{"compound": "stannite Cu2HgGeTe4", "space_group": "I-42m", "system": "Zn substituting for Hg, 1 in 4", "method": "N12", "remark": "doubtful: it includes the strain energy of another functional's geometry", "substitution energy [eV]": -0.37}